{"compound": "the reactant complex of the gas-phase reaction Hf(CH3O)3Cp + cyclo[NHSiH2NHSiH2] → Hf(NHSiH2NHSiH2OCH3)(CH3O)2Cp", "system": "singlet; second reactant: a molecular model of a silazane ring of two Si; surface modeled: silicon nitride", "method": "ωB97X-D3(BJ)", "silicon–oxygen distance for the bond that the reaction forms [Å]": 1.92, "Mayer bond order of the new Si–O bond made by the reaction": 0.48}
{"compound": "amorphous indium zinc oxide with an atomic In:Zn ratio of 1:5", "system": "O atom (neighbours Zn at 1.89 Å (which has 3 O), Zn at 1.95 Å (4 O), Zn at 1.98 Å (4 O), Zn at 2.03 Å (4 O); 3.03 Å from the defect) at an O vacancy with one H 2.6 Å away (charge +1; as H on metal; the missing O was bonded to 1 In and 3 Zn; the metals nearest to the vacant site are Zn at 2.4 Å, Zn at 2.6 Å, Zn at 2.7 Å, In at 2.9 Å and Zn at 3.1 Å)", "method": "LAK on r²SCAN geometries", "remark": "such values missed their lab check; a learned potential made the glass; includes a lasting rearrangement of the glass", "NQCC C_Q for ¹⁷O [MHz]": 3.29, "asymmetry parameter of the nuclear quadrupole interaction": 0.59}
{"compound": "third saddle point on the path by which the OH⁻ anion cleaves the Si–N bond of the silicon nitride model compound Si(OH)3-NHSiH3 in water", "system": "6 further explicit waters, etchant at 1 mol/L, associative path; at this point: Si-N breaks", "method": "B3LYP-D4/C-PCM", "interatomic distance r(Si-N) for the bond to the departing group [Å]": 2.317, "imag. freq. (abs. value) [cm^-1]": 142}
{"compound": "perovskite superlattice with SrTiO3 and SrHfO3 layered parallel to the (110) plane", "system": "3 and 1 cation planes in turn, stress-free, space group P21", "method": "HSE06 on r²SCAN+rVV10 geometries", "remark": "not checked against measurements", "calculated band-gap energy [eV]": 3.86}
{"compound": "abstraction reaction Co(TMEDA)Cl2 + OH -> Co(CH3N(CH2)CH2CH2N(CH3)CH3)Cl2 + H2O (gas phase)", "system": "tmeda: tetramethylethylenediamine", "method": "transition-state theory with Eckart tunneling on r²SCAN-D4//ωB97X-D3(BJ)", "remark": "not checked against measurements; spin-contaminated; a far lower saddle may exist; overstated, as the saddle lies below the reactants", "log₁₀ of the rate coefficient in cm³ molecule⁻¹ s⁻¹ at 100 °C in the high-pressure limit": -9.3, "log₁₀ of the rate coefficient in cm³ molecule⁻¹ s⁻¹ at 200 °C in the high-pressure limit": -9.2, "log₁₀ of the rate coefficient in cm³ molecule⁻¹ s⁻¹ at 300 °C in the high-pressure limit": -9.2, "log₁₀ of the rate coefficient in cm³ molecule⁻¹ s⁻¹ at 400 °C in the high-pressure limit": -9.1}
{"compound": "GaP (gallium(III) phosphide)", "system": "H_i defect, net spin 1 μB at charge 0 and 0 μB at charge -1, in a metastable form at charge -1", "method": "HSE06", "remark": "one charge is never the lowest (negative U); from an extrapolated curve; such barriers missed their lab check, and real ones can be far lower", "classical thermal barrier for electron capture from the 1D configuration-coordinate model, starting charge state 0 [eV]": 0.17}
{"compound": "Co (cobalt)", "space_group": "Fm-3m", "system": "pair of carbon and hydrogen interstitials, 108-site supercell, 4.31 Å apart, sharing no host neighbours, C beside 6 Co, H beside 6 Co", "method": "r2SCAN", "remark": "not checked against measurements; r2SCAN overstates cobalt's moment", "binding energy of the complex (positive if association is favoured) [eV]": 0.005}
{"compound": "Nb4N3", "space_group": "I4/mmm", "system": "Ta migration by the interstitial mechanism", "method": "r2SCAN", "q_Bader(Ta) at the transition state [e]": 1.25, "Ta magnetic moment at the saddle point [μB]": 0, "V_rel (saddle point) [Å^3]": 19.4, "minimum Ta-N distance at the transition state [Å]": 2.13}
{"compound": "reaction C6H6* → cyclo[CCHCHCHCHCH]* + H* on Si/Ti-terminated C54-TiSi2(131) (axes a < b < c)", "method": "harmonic transition-state theory on rev-vdW-DF2", "remark": "this method missed its lab check on barriers", "log10(k_1/s⁻¹), forward step, T = 200 °C": -0.1, "log10(k_1/s⁻¹), forward step, T = 300 °C": 2.1, "log10(k_1/s⁻¹), forward step, T = 400 °C": 3.7, "base-10 logarithm of the per-site reverse rate constant in s⁻¹ at 300 °C and unit coverages": 2.5, "log10 of the probability of reaction per surface impingement from the gas at 300 °C": -2.4}
{"compound": "Zn2SiO4 with an amorphous structure", "system": "reaction Zn-O + HF → Zn-F + H-O of one molecule with one Zn-O bond, at one 2.05 Å bond picked as typical, with the attacked Zn bonded to 4 O, and the leaving O to 1 Si and 2 Zn at angles of 104° and 116° to the bond", "method": "PBE0-D3(BJ) on r²SCAN+rVV10 geometries", "remark": "a learned potential made the glass", "calculated E_g(Γ) before the molecule arrives [eV]": 4.84, "calculated Γ–Γ gap of the periodic cell at the reactant-complex geometry [eV]": 4.83, "calculated Γ-point band gap of the cell at the transition state [eV]": 4.83, "calculated product-state energy gap of the cell at the Gamma point [eV]": 4.79}
{"compound": "V at the Σ19 (116)[1-10] STGB in bcc Mo", "system": "substituting on the most compressed Mo site, one solute atom per 0.61 nm²", "method": "r2SCAN", "remark": "this method missed its lab check", "segregation energy relative to a substitutional site in bulk Mo (negative = favorable segregation) [eV]": -0.30}
{"compound": "monoclinic hafnia", "system": "Ca_Hf–Sn_Hf, charge -1, spin 1/2, about C1 symmetry, nucleus: O with 1 O at 2.16 Å and 3 Hf at 2.16 to 2.18 Å, 2.16 Å from the atom with the most spin", "method": "HSE06", "remark": "this charge is never the stable one", "p-orbital spin population in the atom's PAW sphere [electrons]": 0.419}
{"compound": "Mg at the coincidence boundary between Cu (001) and TiN (001)", "system": "one solute atom per 0.83 nm², matched at 13:9 surface cells, rotated by 33.7°, TiN strained by 1.5% and 1.5%", "method": "PBEsol", "remark": "not checked against measurements; an idealized interface, with no sites tried inside the TiN", "E_seg at the most favorable segregation site, relative to a substitutional site in bulk Cu (negative if bound) [eV]": -0.72}
{"compound": "formation of [WO2(C4H4O5)(OH)]⁻ and H2O from [WO3(OH)]⁻ and C4H6O5 in aqueous media", "system": "ligand, in any protonation state: L-malate", "method": "ωB97M-V/SMD//B3LYP-D4 with 12 explicit outer waters", "remark": "not checked against measurements, and ωB97M-V/SMD's mean absolute error on binding constants is 2.5 log units", "decadic logarithm of K_eq at 25 °C": 10.0, "Δ_rG° at 25 °C [kJ/mol]": -56.9}
{"compound": "amorphous In2O3", "system": "In atom (with a share of the trapped electrons; neighbours O at 2.09, 2.14, 2.14 and 2.28 Å; nearest metal In at 3.08 Å; 1.81 Å from the defect) at an O vacancy with one H 3.8 Å away (charge -1; as H on metal; the missing O was bonded to 3 In; the metals nearest to the vacant site are In at 1.8 Å, In at 1.9 Å, In at 2.2 Å, In at 3.5 Å and In at 3.5 Å)", "method": "LAK ΔSCF on r²SCAN geometries", "remark": "not checked against measurements; a learned potential made the glass; it may ionize in a larger cell; metals trap two of the electrons, and in HSE06 such forms are almost never as stable as charge +1; without the cell's charged background, about 0.2 eV higher per unit of positive charge", "In 3d chemical shift in binding energy, referenced to the average of all In sites in the defect-free film [eV]": -0.25}
{"compound": "pristine (110) facet of rutile-phase SnO2", "system": "etch step SOCl2(g) → Cl (on 1 Sn) + SOCl (on 1 O and 1 Sn) (SOCl2 breaking its S-Cl bond), 1.29 nm² cell", "method": "r²SCAN+rVV10", "remark": "sensitive to the slab's thickness", "E_HOMO (slab, before reaction, vs. vacuum) [eV]": -7.83, "E_LUMO − E_vac of the slab before reaction [eV]": -6.43, "dipole change Δμ per cell along the outward surface normal (adsorbed-product state minus starting surface) [e Å]": 0.04}
{"compound": "gaseous Co2(CO)8", "system": "name: dicobalt octacarbonyl", "method": "binary-encounter-Bethe (BEB) theory on G0W0 levels//ωB97X-D3(BJ)", "remark": "not checked against measurements", "σ_max (total electron-impact ionization) [Å²]": 31.4, "energy of the electron-impact ionisation cross-section maximum [eV]": 101}
{"compound": "amorphous In-Ga oxide (In:Ga = 2:1)", "system": "O atom (bonded to 2 In and 1 Ga; 3.71 Å from the defect) at interstitial H (charge -1; as H on metal; nearest metals In at 1.9 Å, In at 1.9 Å, Ga at 2.3 Å, In at 3.2 Å and Ga at 3.3 Å)", "method": "HSE06 on r²SCAN geometries", "remark": "such values missed their lab check; a learned potential made the glass; usually not the lowest form at this charge", "NQCC C_Q for ¹⁷O [MHz]": 4.57}
{"compound": "hexagonal lanthana", "system": "Y_La defect, charge +1, spin 1/2, about C1 symmetry, nucleus: La with 7 O at 2.32 to 2.78 Å, 2.78 Å from the atom with the most spin", "method": "HSE06", "remark": "the isotropic part lacks core polarization", "¹³⁹La isotropic hyperfine coupling constant [MHz]": -15.7, "anisotropic ¹³⁹La hyperfine coupling constant b (A∥ = a + 2b) [MHz]": 2.30}
{"compound": "amorphous phase of In-Ga-Zn-O with 10:1:1 cation stoichiometry", "system": "Ga atom (bonded to 5 O; 3.27 Å from the defect) at an O vacancy with one H 2.6 Å away (charge -1; as H on metal; the missing O was bonded to 3 In; the metals nearest to the vacant site are In at 1.9 Å, In at 2.2 Å, In at 2.3 Å, In at 2.9 Å and Zn at 3.2 Å)", "method": "r2SCAN", "remark": "such values missed their lab check; a learned potential made the glass; it may ionize in a larger cell; metals trap two of the electrons, and in HSE06 such forms are almost never as stable as charge +1", "⁷¹Ga quadrupole coupling C_Q (eQV_zz/h) [MHz]": -21.2, "asymmetry parameter of the nuclear quadrupole interaction": 0.67}
{"compound": "fluorinated bixbyite Y2O3(111), with 3.1 F per nm²", "system": "top Y atom (originally bonded to 3 O and 3 F) carrying 3 I (the surface has 3 F fewer), 1.94 nm² cell", "method": "r²SCAN+rVV10", "remark": "a state may be metastable", "QTAIM charge of the Y atom [e]": 2.09, "sum of the Bader charges of the ligands [e]": -2.16, "outward relaxation of the Y atom [Å]": 0.09, "shortest Y-surface bond distance, d_min [Å]": 2.15, "remaining surface coordination of the Y atom, ligands excluded": 3}
{"compound": "amorphous phase of In-Ga-Zn-O with 2:1:2 cation stoichiometry", "system": "O atom (bonded to 3 In at 2.04 to 2.14 Å), defect-free, quenched sample 5", "method": "LAK on r²SCAN geometries", "remark": "such values missed their lab check; a learned potential made the glass", "NQCC C_Q for ¹⁷O [MHz]": 2.05}
{"compound": "unsupported (101) nanosheet comprising 6 cationic layers of t-HfO2 (P42/nmc)", "system": "indexed on a 3.6 × 3.6 × 5.2 Å cell, bare, doped with 2 In for Hf and 1 O vacancy per 45 Å² cell, dopants in the outermost cation layer", "method": "one-shot HSE06 on r²SCAN+rVV10 orbitals and geometries", "remark": "the same calculation in r2SCAN+rVV10 missed its lab check; includes the doped film's leaving its phase; the doped film is only metastable with the dopants in the middle; includes a rearrangement of a face with the dopants in the middle", "segregation energy of indium relative to the middle of the film, negative if favourable [eV per In]": -1.137}
{"compound": "hydroxylated monoclinic ZrO2 (-111) facet with 4.5 μ-OH groups per nm²", "system": "O atom (in C12H10Co2O6; bonded to C, and to Zr of the surface) of reacted dicobalt hexacarbonyl tert-butylacetylene (rearranged), coverage 0.75 per nm²", "method": "HSE06 ΔSCF on r²SCAN+rVV10 geometries", "remark": "its lab check passed, but had no case like this; other products may be lower", "O 1s binding energy (referenced to the vacuum level of the adsorbate-free surface, calibrated to one measured line) [eV]": 536.13, "oxygen 1s core-electron binding energy shift (ΔCEBE) from the same level in the substrate [eV]": 1.50}